Computed values

Q: What does DFT-r2SCAN give for a vacancy–niobium defect pair (VO–NbHf) in baddeleyite-type hafnium oxide (O site with Hf coordination number 3 and average bond distance 2.08 Å, supercell moment 1 μB for charge -2, 2 μB for charge -3, metastable atomic arrangement for charge -2) (remark: the spin is unsure; such energies were too low in their lab check)?
A: The vertical optical ionization energy, electron to the conduction band, initial charge state -3 is 0.82 eV.

Q: What does r2SCAN+rVV10 give for Ca,W-codoped polar orthorhombic ZrO2 (Pca2₁) with 6.25% Ca and 6.25% W on the cation sites (zero stress, one Zr28Ca2W2O64 special quasirandom structure (SQS))?
A: The Ca effective coordination number is 6.7, the mean Ca bond length is 2.300 angstrom, the Zr effective coordination number is 6.6, the mean Zr bond length is 2.142 angstrom, the W effective coordination number is 6.2 and the mean W bond length is 1.968 angstrom.

Task: estimate the transition-state theory on optB88-vdW//r2SCAN+rVV10 result for the reaction O-H* + hexyne → O-(hexyne·H)* (hexyne = 3-hexyne) on hydroxylated monoclinic ZrO2(-111) facet bearing 4.5 bridging OH groups per square nanometer (cell footprint 1.33 nm², gas pressure set to 10 Pa) (remark: r2SCAN+rVV10 missed its lab check on sticking probabilities; a lower path may exist; the product can fall back, so it assumes a further step that takes 1 s).
Answer: lg(r_net / s⁻¹) per site, competing pathways excluded, T = 150 °C -4.7, lg(r_net / s⁻¹) per site, competing pathways excluded, T = 250 °C -4.6, lg(r_net / s⁻¹) per site, competing pathways excluded, T = 350 °C -6.2 and lg(r_net / s⁻¹) per site, competing pathways excluded, T = 450 °C -7.4

Task: estimate the DFT-HSE06 result for a titanium interstitial defect (Ti_i) in β-silicon nitride (charge 0, spin 1, about Ci symmetry, nucleus: Ti with 6 N at 2.44 to 2.46 Å and 6 Si at 2.71 to 2.81 Å, part of the defect and with the most spin) (remark: transition-metal guests' couplings missed their lab check; this charge is never the stable one; much of the isotropic part may be the PAW potential's error; the orbital term is left out, and may be large).
Answer: ⁴⁷Ti isotropic hyperfine coupling constant -12.1 MHz

Task: estimate the DD-r2SCAN result for a vacancy–carbon defect pair (VSi–CSi) in silicon-I (N↑ − N↓ equivalent to 1 μB at q = -1 and 0 μB at q = -2) (remark: the spin is unsure; a lower electronic state was found; such values missed their lab check).
Answer: vertical optical ionization energy, electron to the conduction band, initial charge state -2 0.40 eV and photon energy of vertical emission on hole capture at charge -2, if radiative 0.75 eV

Q: What does detailed balance with unit sticking on optB88-vdW//rev-vdW-DF2 give for HF* on Si-terminated C54-TiSi2(111) (remark: the same calculation in rev-vdW-DF2 missed its lab check on binding energies)?
A: The log10 of the desorption rate constant in s⁻¹ at 200 °C is 11.7, the log10 of the desorption rate constant in s⁻¹ at 300 °C is 12.0 and the log10 of the desorption rate constant in s⁻¹ at 400 °C is 12.1.

Q: What does r2SCAN+rVV10 give for a freestanding (001) film of orthorhombic TiO2 (brookite, space group Pbca) with a thickness of 2 cation layers (indexed with a = 9.2 Å, b = 5.4 Å, c = 5.1 Å, no adsorbates) (remark: this method missed its lab check; the film left that phase as it relaxed, and what it became depends on the search)?
A: The surface relaxation of the metal-layer spacing d_1,2 compared with the bulk crystal (first layer outermost, mean of both surfaces) is 22.8 %.

Q: What does HSE06 on r2SCAN geometries (VASP) give for arsenic substituting for silicon at a double Shockley-type stacking fault on (0001), (6,2) in Zhdanov notation, in silicon carbide (#186) (4H polytype, Zhdanov notation read towards the Si face, charge state +1) (remark: not checked against measurements; uncertain by about 0.01 eV from the potential step across the fault)?
A: The energy change on moving the guest from a bulk cubic site on its lower-energy side of the polar fault to the site nearest the fault plane (negative if bound) is 0.087 eV and the energy change on moving the guest from a bulk cubic site on its lower-energy side of the polar fault to the lowest-energy site near the fault (negative if bound) is 0.020 eV.

Q: What does r2SCAN-D4//ωB97X-D3(BJ) give for electron-impact cracking of SnHF2 gas to SnHF⁺ + F + 2e⁻ (remark: not checked against measurements)?
A: The 0 K thermochemical limit for the reaction is 12.93 eV.

Q: What does RPBE ΔSCF on r2SCAN+rVV10 geometries give for a Cl atom (bonded to Mo; one of 2 alike) of intact adsorbed MoCl5 on Ru(0001), with a quarter layer of O in hcp hollows (2×2) (coverage 0.99 per nm²) (remark: its lab check passed, but had no case like this; at best metastable, as a reacted form is lower)?
A: The binding energy of the Cl 2p3/2 photoemission line (zero at the Fermi level, calibrated using one measured line) is 197.20 eV.

Q: What does DFT-HSE06 give for a hydrogen–chlorine defect pair (H_i–Cl_O) in cuprite cuprous oxide (lowest-energy structure taken separately for each charge) (remark: the supercell may bias an open shell's anisotropy; a charge isn't stable at this strain; not checked against measurements)?
A: The ε(0/-1) − E_VBM at ΔV/V = +1.5% (hydrostatic) is 1.990 eV.

Q: What does DFT (LDA) give for Sc,Ta-codoped polar orthorhombic HfO2 (Pca2₁) with 12.5% Sc and 12.5% Ta on the cation sites (zero stress, single Hf24Sc4Ta4O64 SQS cell, homogeneous polarization switching with polar and spacer layers interchanged) (remark: not checked against measurements)?
A: The barrier height for polarization switching is 115.4 meV per formula unit, the energy of the switched state referenced to the as-built state, dopants staying on the same sites is 1.9 meV per formula unit and the half of the polarisation reversal 2P_s along the c-axis is 57.7 μC/cm².

Q: What does DFT-r2SCAN give for a Zn atom (neighbours O at 1.99, 2.01, 2.02 and 2.05 Å; nearest metal Zn at 3.13 Å; 2.4 Å from the defect) at interstitial H (charge 0; as H on metal; nearest metals In at 1.9 Å, Ga at 2.0 Å, Zn at 2.4 Å, In at 3.5 Å and Zn at 3.6 Å) in amorphous In-Ga-Zn oxide (In:Ga:Zn = 3:1:1) (remark: a learned potential made the glass; the structure isn't a minimum in HSE06; the isotropic part lacks core polarization; this form is never the stable one in HSE06)?
A: The isotropic HFCC of ⁶⁷Zn is -14.8 MHz, the zinc-67 principal hyperfine parameter A of smallest magnitude is -14.5 MHz, the intermediate-magnitude principal component of the zinc-67 hyperfine interaction is -14.8 MHz and the ⁶⁷Zn hyperfine coupling A_zz (largest-magnitude principal value) is -15.0 MHz.

Q: What does DFT-PBEsol give for substitutional Re on the Ir site at the 1/2⟨110⟩ 60° dislocation in iridium (#225) (Burgers vector b = 1/2⟨110⟩, ξ = ⟨110⟩, glide on (111), linear defect density of 1 per 8.1 Å)?
A: The d_NN(Re) at the dislocation core is 2.66 angstrom, the Löwdin atomic charge of Re at the dislocation core is 0.23 e, the lowest-energy site to core center distance is 4.7 angstrom and the percentage excess in Voronoi volume at its preferred site in the pristine core is 4.3 %.

Q: What does ωB97M-V/SMD//B3LYP-D4 give for neutral Sc–O bond hydrolysis in Sc(OH)2(H2O)–OSc(OH)2(H2O) (Sc2O3 cluster model) in water (+3 explicit H2O, pure H2O, hydrolysis) (remark: this method missed its lab check; the change with temperature is unreliable; the metal has fewer neighbors than in many solids, so may react far more easily than its film; the metal may hold too few waters; ωB97M-V's barriers on metals are below measured ones; forms with a further bridge, which can be much lower, were left out)?
A: The largest free energy barrier at 80 °C measured from the reactants or any preceding minimum is 46.7 kJ mol⁻¹, the log10 of the reaction rate per bond in 1/s from the Eyring equation for pure water at 80 °C is 6.0, the largest free energy barrier at 160 °C measured from the reactants or any preceding minimum is 48.2 kJ mol⁻¹ and the log10 of the reaction rate per bond in 1/s from the Eyring equation for pure water at 160 °C is 7.1.

Task: estimate the r2SCAN+rVV10 result for Gd on Ge's site in cristobalite-like GeSe2 (I-42d).
Answer: non-4f unpaired-electron count for net charge +1 0.0, non-4f unpaired-electron count for net charge 0 1 and non-4f unpaired-electron count for net charge -1 0.0

Q: What does LAK ΔSCF on r2SCAN geometries give for an In atom (with a share of the trapped electrons; neighbours O at 2.15, 2.23 and 2.29 Å; nearest metal Zn at 2.72 Å; 3.75 Å from the defect) at interstitial H (charge -1; as a hydroxyl; nearest metals Zn at 2.5 Å, In at 2.6 Å, In at 2.7 Å, In at 3.4 Å and In at 3.6 Å) in amorphous multicomponent oxide with In, Ga and Zn cations in a mole ratio of 10:1:1 (remark: not checked against measurements; a learned potential made the glass; it may ionize in a larger cell; metals trap two of the electrons, and in HSE06 such forms are almost never as stable as charge +1; includes a lasting rearrangement of the glass; without the cell's charged background, about 0.2 eV higher per unit of positive charge)?
A: The In 3d BE shift vs. mean In BE of the defect-free film is -0.48 eV.

Q: What does rev-vdW-DF2 give for the NH3* + O* -> NH2* + OH* step on the Si-terminated CoSi2(111) slab (remark: this method missed its lab check; a lower minimum lies just before the saddle; the top lies below the separated reactants or products)?
A: The activation barrier with respect to the separately adsorbed reactants is -0.33 eV.

Q: What does HSE06//r2SCAN+rVV10 give for the reaction O(surface) + Cl2(g) → 2 Cl(surface) + 1/2 O2(g) on initially bare NiO(100), after replacing 5.8 O per nm² by 2 Cl each (1.38 nm² cell) (remark: not checked against measurements; a rebuilt layer, which a real surface needn't reach)?
A: The average reaction energy from zero to this coverage is -0.56 eV.

Q: What does HSE06 on r2SCAN geometries give for a Ga atom (bonded to 4 O at 1.78 to 1.88 Å) in Ga-Zn-O in the amorphous phase (Ga:Zn at. ratio 2:1) (defect-free, melt-quenched sample 1) (remark: such values missed their lab check; a learned potential made the glass)?
A: The ⁷¹Ga NMR quadrupolar coupling parameter C_Q is -19.2 MHz.

Q: What does r2SCAN with half a core hole give for an O atom (neighbours Ga at 1.86 Å (which has 4 O), Zn at 1.96 Å (4 O), In at 2.15 Å (5 O), Zn at 2.29 Å (4 O); 2.83 Å from the defect) at an O vacancy (charge +2; the missing O was bonded to 1 In, 1 Ga and 2 Zn; nearest metals In at 2.2 Å, Zn at 2.6 Å, Zn at 2.8 Å, Ga at 2.9 Å and Zn at 3.0 Å) in amorphous In-Ga-Zn oxide (In:Ga:Zn = 5:1:6) (1 eV broadening, energy scale calibrated to ZnO's measured peak) (remark: such values missed their lab check; a learned potential made the glass; the structure isn't a minimum in HSE06)?
A: The O K-edge absorption onset at a cross section of 0.25 Mb is 531.38 eV, the centre of gravity of the oxygen K-edge X-ray absorption spectrum over 528–548 eV is 538.74 eV, the oxygen K-edge absorption peak energy (1st of 3 peaks) is 535.4 eV, the photon energy of O K-edge absorption peak 2 of 3 is 537.6 eV and the oxygen K-edge NEXAFS peak position (3rd peak out of 3) is 543.2 eV.

Task: estimate the transition-state theory on HSE06-D3(BJ)//r2SCAN+rVV10 result for tricarbonyl(trimethylenemethane)ruthenium adsorbed on a full inhibitor layer of butyltrihydroxysilane (bound by Si(nBu)(OH)3 + H* → SiC4H11O2* + H2O; 2.8 per nm²), less one molecule per cell, on amorphous SiO2 with 4.1 OH per nm² (1.45 nm² cell) (remark: not checked against measurements; one patch of a glass that a learned potential made; the slab has a lower form; with estimated vibrations).
Answer: E_a(molecular desorption, 250 °C) in the Arrhenius rate law 0.55 eV, log10 of the molecular desorption rate constant in s⁻¹ at 150 °C 11.0 and log10 of the molecular desorption rate constant in s⁻¹ at 250 °C 12.3

Task: estimate the DFT-PBEsol result for Ag self-diffusion along the symmetric Σ5 [001] tilt boundary with (310) boundary plane in fcc Ag (remark: the same calculation in r2SCAN missed its lab check).
Answer: diffusion barrier of the Ag vacancy along [001] 0.37 eV, diffusion barrier of the Ag vacancy along [1-30] 0.48 eV, migration energy of the Ag self-interstitial atom (SIA) in the [001] direction 0.21 eV and migration energy of the Ag self-interstitial atom (SIA) in the [1-30] direction 0.51 eV

Q: What does PBE0-D3(BJ) give for gaseous MoF5(hmds) (hmds: bis(trimethylsilyl)amido)?
A: The r_min(Mo–F), centre to ligand is 1.846 angstrom, the longest molybdenum-fluorine distance from centre to ligand is 1.873 angstrom, the R(Mo-N), central atom-ligand is 1.880 angstrom, the q_IAO of the central Mo is 2.19 e and the Bader charge of the central Mo atom is 3.12 e.